DFT results

formula & space group & system & method & remark & result & lab value \\
\hline
AuCsTeSe2 & C2/c & - & PBEsol & - & average volume per atom 31.8 Å3/atom & - \\
RbKI2O6 & Pm & - & SevenNet-l3i5 (machine-learned potential) & - & E_f -0.99 eV atom⁻¹ & - \\
AuGeBi & P3m1 & - & HSE06 & - & E_f 0.13 eV atom⁻¹ & - \\
Li2SnPbSe3 & Cm & - & HSE06 & - & calculated density 5.382 g/cm^3; average nearest-neighbor distance ⟨dNN⟩ 2.593 angstrom; lattice parameter along the a axis 13.70 angstrom; cell length b 4.313 angstrom; c lattice constant 6.799 angstrom; conventional unit cell angle β 117.7 ° & - \\
Na2GeBr2Cl2 & Cmmm & - & r2SCAN & - & average volume per atom 26.8 Å3/atom & - \\
In3P2As & C222 & - & r2SCAN & - & calculated min. direct gap 0.691 eV & - \\
orthorhombic SiS2 & Ibam & -1.5% uniaxial deformation along [100] & LDA & doubtful: it relaxed to a cell whose proportions differ from the given one's by over 8% & strain energy Es 0.099 meV/atom; uniaxial stress (tension positive) -0.045 GPa & - \\
Sr2Cu & I4/mcm & - & r2SCAN & - & c-axis resistivity scaling figure of merit (ρ0λ) 18.20 10⁻¹⁶ Ω m² & - \\
NiIr4 & R-3m & (0001) plane strained biaxially by -1% & HSE06 & - & average volume per atom 13.2 Å3/atom & - \\
chalcopyrite InCuTe2 & - & - & PBEsol & - & E_f -0.22 eV atom⁻¹ & formation enthalpy -107.1 kJ/mol, or -0.2775 eV/atom \\
ZrRb2Br6 & Fm-3m & - & PBEsol & - & average volume per atom 33.3 Å3/atom & - \\
Al3ZnZr2 & R-3m & - & GAM & - & E_f -0.54 eV atom⁻¹ & - \\
ZrS2 & R-3m & -1.5% biaxial strain in the (0001) plane & r²SCAN+D3(BJ) & - & strain energy Es 5.623 meV/atom; ⟨σ∥⟩ (tension positive) -2.582 GPa & - \\
Sn3Si7 & I-4m2 & -0.5% biaxial strain in the (001) plane & r2SCAN & without LO-TO splitting & highest phonon wavenumber at q = 0 (without LO–TO splitting) 470 cm⁻¹ & - \\
Ga3BP3Sb & Amm2 & - & PBEsol & - & average volume per atom 19.5 Å3/atom & - \\
TaNbC2 & P4mm & - & PBEsol & without LO-TO splitting & highest phonon wavenumber at q = 0 (without LO–TO splitting) 647 cm⁻¹ & - \\